Computed values

| crystal | space group | functional | least vertical distance from the electrons' band to the next, near its edge, in HSE06, up to 5 eV [eV] |
|---|---|---|---|
| MgSnP2 | I-42d | hybrid DFT (HSE06) | 0.14 |
| Zn₃Se₂S | Cc, monoclinic | hybrid DFT (HSE06) | 1.14 |